First-principles data

Formula; Case; Theory; Remark; Result
amorphous InGaZnO_x (In/Ga/Zn molar ratio 3/2/1); O atom (bonded to 1 In and 2 Ga at 1.83 to 2.11 Å), defect-free, quenched sample 5; HSE06 on r2SCAN geometries; "such values missed their lab check; a learned potential made the glass"; NQCC C_Q for ¹⁷O 5.08 MHz
amorphous Ga-Zn oxide (Ga:Zn = 2:1); "O atom (neighbours Ga at 1.85 Å (which has 4 O), Ga at 1.91 Å (5 O), Ga at 2.00 Å (4 O); 2.62 Å from the defect) at interstitial H (charge -1; as H on metal; nearest metals Ga at 1.6 Å, Ga at 2.5 Å, Ga at 2.9 Å, Ga at 3.0 Å and Ga at 3.2 Å)"; r2SCAN; "such values missed their lab check; a learned potential made the glass; usually not the lowest form at this charge; the sign means little, as η is near 1"; "NQCC C_Q for ¹⁷O 4.65 MHz; ηQ 1"
acid–base equilibrium [Pt(C2H7NO)(H2O)2]²⁺ ⇌ H⁺ + [Pt(C2H6NO)(H2O)2]⁺ in aqueous medium; ligand, in any protonation state: ethanolamine; PBE0-D3(BJ)/SMD//B3LYP-D4 with 12 explicit outer waters; "the same calculation in ωB97M-V/SMD missed its lab check; the method's mean absolute error on like measurements is 2.2 log units"; acid dissociation exponent at 25 °C 1.7
gaseous Ga(OH)(Me-amd)2; name: bis(N,N'-dimethylacetamidinato)(hydroxo)gallium; PBE0-D3(BJ)//ωB97X-D3(BJ); not checked against measurements; "vertical ionization energy 7.15 eV; adiabatic ionization energy (AIE) 6.88 eV"
aqueous cleavage of the Ge-O bond of Ge(GeH3)2(OH)-OGeH3 (a cluster model of germanium's native oxide) by acid hydrolysis with H3O⁺; 3 further explicit waters, etchant at 1 mol/L, associative path; ωB97M-V/C-PCM//B3LYP-D4; "this method missed its lab check; the change with temperature is unreliable"; "base-10 logarithm of the per-bond Eyring rate in s⁻¹ at 80 °C and an etchant concentration of 1 mol L⁻¹ 4.4; base-10 logarithm of the per-bond Eyring rate in s⁻¹ at 160 °C and an etchant concentration of 1 mol L⁻¹ 4.1"
clean Si(100)-p(2×2) buckled-dimer surface after addition of 5.1 Br atoms per nm²; recoil ejection of Br from the surface, kick along the outward normal to the Br atom, which has 1 Br-Si bond to the surface and is outermost, 1.18 nm² cell at 0 K, one trajectory after a recoil of 4.966 eV; r2SCAN molecular dynamics; -; "restoring force on Br at 16.03 fs 2.33 eV/Å; restoring force on Br at 34.46 fs 2.22 eV/Å; restoring force on Br at 52.82 fs 1.94 eV/Å; restoring force on Br at 80.64 fs 1.06 eV/Å; restoring force on Br at 112.44 fs 0.46 eV/Å; restoring force on Br at 152.18 fs 0.22 eV/Å"
(101) surface of α-cristobalite SiO2 with 4.9 Q³ silanols/nm²; band of the bend of OH bonded to Si (one mode per cell) at the reacting site after the step O-HfCl3* + H2O → O-HfCl2(OH)* + HCl (earlier: HfCl4 binds at O-H and loses Cl as HCl), 1.6 nm² cell; r2SCAN+rVV10; "such values missed their lab check in r2SCAN+rVV10; the product may have lower forms"; harmonic frequency 881 cm-1
Al(CH3)Cl2 adsorbed on Co(0001); -; rev-vdW-DF2; "this method missed its lab check; a bond is so stretched that an adsorbate may be little more than its pieces; some starts fell apart, so it may be short-lived"; "adsorption energy, with more negative values meaning stronger binding -1.84 eV; reaction energy to form it from solid aluminum and gaseous CH4, HCl and H2 -3.38 eV"